DFT results

compound, space group, case, theory, remark, result
TaGe, F-43m, -, PET-OMat-S (machine-learned potential), doubtful: the cell is unstable against strain in DFT, c11 89.62 GPa; c12 88.95 GPa; c44 -15.79 GPa
Nb, Fm-3m, -, GGA-PBEsol, doubtful: the cell is unstable against strain in DFT, c11 -26.76 GPa; c12 277.4 GPa; c44 -62.50 GPa
CuCs₂AsI₆, Fm3̄m, -, SevenNet-0 (machine-learned potential), -, c11 11.57 GPa; c12 27.16 GPa; c44 8.48 GPa
Na2O, P63/mmc, at 0.5 GPa, GGA-PBE, -, c11 66.93 GPa; c12 91.31 GPa; c13 21.77 GPa; c33 36.83 GPa; c44 31.55 GPa
InMg₄Y, F4̄3m, -, PET-OMat-S (machine-learned potential), -, c11 30.25 GPa; c12 36.43 GPa; c44 1.73 GPa
ZnPbS₂, R3m, -, PET-OMat-S (machine-learned potential), -, c11 63.93 GPa; c12 29.84 GPa; c13 19.37 GPa; c33 46.01 GPa; c44 -12.15 GPa
HfSi4C5, R3m, -, PET-MAD-S 1.6 (machine-learned potential), -, c11 400.3 GPa; c12 118.7 GPa; c13 75.96 GPa; c33 473.6 GPa; c44 -38.16 GPa
tin(IV) oxide (SnO₂), P3₂21, -, PBE+D3(BJ), -, c11 17.82 GPa; c12 15.13 GPa; c13 9.67 GPa; c33 42.50 GPa; c44 1.08 GPa
Sr₄GeBr₄, P4̄3m, -, GGA-PBEsol, -, c11 34.94 GPa; c12 19.15 GPa; c44 0.01 GPa
SnZnO₂, P4mm, -, DFT-LDA, doubtful: the cell is unstable against strain in DFT, c11 104.0 GPa; c12 95.23 GPa; c13 9.27 GPa; c33 20.37 GPa; c44 -7.71 GPa
AlIn₂Sb₃, P3̄m1, -, PET-OMat-S (machine-learned potential), -, c11 54.70 GPa; c12 34.20 GPa; c13 44.29 GPa; c33 49.85 GPa; c44 19.69 GPa
Al, Im-3m, -, r²SCAN, doubtful: the cell is unstable against strain in DFT, c11 58.05 GPa; c12 94.85 GPa; c44 57.80 GPa
Ni3Cu3Sn2, R-3m, -, PET-OMat-S (machine-learned potential), -, c11 218.6 GPa; c12 116.8 GPa; c13 79.41 GPa; c33 245.8 GPa; c44 22.95 GPa
PbHgTe2, R-3m, -, PET-OMat-S (machine-learned potential), -, c11 50.12 GPa; c12 36.30 GPa; c13 31.42 GPa; c33 51.39 GPa; c44 3.02 GPa
GaBiN₂, R3̄m, -, MACE-MPA-0 (machine-learned potential), -, c11 127.6 GPa; c12 169.0 GPa; c13 97.36 GPa; c33 299.3 GPa; c44 54.27 GPa
PbGeP2, P3m1, -, PBE+D3(BJ), doubtful: the cell is unstable against strain in DFT, c11 88.99 GPa; c12 24.79 GPa; c13 7.04 GPa; c33 40.45 GPa; c44 -7.72 GPa